a-SiO2 (4.1 OH/nm²), reaction O-H* + Si2Cl6 → O-Si(SiCl3)Cl2* + HCl at a full inhibitor layer of (dimethylamino)trimethylsilane (bound by SiMe3(NMe2) + H* → SiC3H9* + C2H7N; 2.8 per nm²), 1.45 nm² cell, gas at 10 Pa / transition-state theory on r2SCAN+rVV10 (remark: not checked against measurements; one patch of a glass that a learned potential made; the slab has a lower form; with estimated vibrations) / log10 of the frequency factor for reaction of the adsorbed molecule in s⁻¹ at 400 °C: 11.5 / log10 of the surface reaction rate constant relative to the adsorbed state, k in s⁻¹, T = 400 °C: -6.5
pristine Ru(0001), reaction HfCp2Cl2 → Hf(C5H5)2Cl* + Cl* (HfCp2Cl2 = dichlorobis(cyclopentadienyl)hafnium) at a full inhibitor layer of (dimethylamino)trimethylsilane (bound by SiMe3(NMe2) → SiC5H14N* + ½ H2; 1.9 per nm²), 1.57 nm² cell, gas at 10 Pa / transition-state theory on r2SCAN+rVV10 (remark: not checked against measurements; an unconfirmed saddle; the inhibitors move aside, over an unknown barrier; with estimated vibrations) / log10 of the frequency factor for reaction of the adsorbed molecule in s⁻¹ at 250 °C: 11.6 / log10 of the surface reaction rate constant relative to the adsorbed state, k in s⁻¹, T = 250 °C: 6.9
bare W(110), reaction HfCp(NMe2)3 → C11H22HfN3* + H* (by C-H scission; HfCp(NMe2)3 = (cyclopentadienyl)tris(dimethylamido)hafnium) at a full inhibitor layer of benzotriazole (bound by benzotriazole → C6H5N3*; 2.0 per nm²), 1.48 nm² cell, gas at 10 Pa / transition-state theory on r2SCAN+rVV10 (remark: not checked against measurements; an unconfirmed saddle; with estimated vibrations) / log10 of the frequency factor for reaction of the adsorbed molecule in s⁻¹ at 250 °C: 8.2 / log10 of the surface reaction rate constant relative to the adsorbed state, k in s⁻¹, T = 250 °C: -1.3
amorphous Si3N4, surface groups: 4.3 NH2/nm² + 4.3 NH/nm², reaction N-H* + Ru(tmm)(CO)3 → N-Ru(CO)3(tmm·H)* (Ru(tmm)(CO)3 = tricarbonyl(trimethylenemethane)ruthenium) at a full inhibitor layer of benzoic acid (bound by PhCOOH + NH2* → C7H5O2* + NH3; 4.3 per nm²), less one molecule per cell,, 1.16 nm² cell, gas at 10 Pa / transition-state theory on r2SCAN+rVV10 (remark: not checked against measurements; from a constrained structure, not a true saddle; its edge-sharing tetrahedra may be unusually reactive; one patch of a glass that a learned potential made; the slab has a lower form; the true top may be higher; with estimated vibrations) / log10 of the frequency factor for reaction of the adsorbed molecule in s⁻¹ at 250 °C: 13.2 / log10 of the surface reaction rate constant relative to the adsorbed state, k in s⁻¹, T = 250 °C: -12.9
a-HfO2 (6.7 OH/nm²), reaction [C2H5S]* + HfCp(NMe2)3 → NMe2* + [C2H5S]Hf(C5H5)(NMe2)2 (HfCp(NMe2)3 = (cyclopentadienyl)tris(dimethylamido)hafnium) at a full inhibitor layer of ethanethiol (bound by EtSH + OH* → C2H5S* + H2O; 3.3 per nm²), 1.19 nm² cell, gas at 10 Pa / transition-state theory on r2SCAN+rVV10 (remark: not checked against measurements; an unconfirmed saddle; one patch of a glass that a learned potential made; with estimated vibrations) / log10 of the frequency factor for reaction of the adsorbed molecule in s⁻¹ at 250 °C: 10.8 / log10 of the surface reaction rate constant relative to the adsorbed state, k in s⁻¹, T = 250 °C: -2.1